r²SCAN + spin-orbit coupling predicts that CuRhSnS4 (Imma) has a spin splitting ΔE_VB of 0.00 meV, a linear-in-k valence-band spin-splitting parameter of 0.00 eV Å, an energy separation of the spin-split conduction bands of 0.00 meV and a conduction band spin splitting parameter α_c of 0.00 eV Å.

r²SCAN + spin-orbit coupling gives Hf7ZrO16 (P-1) a spin splitting ΔE_VB of 0.00 meV, a linear-in-k valence-band spin-splitting parameter of 0.00 eV Å, an energy separation of the spin-split conduction bands of 0.00 meV and a conduction band spin splitting parameter α_c of 0.00 eV Å.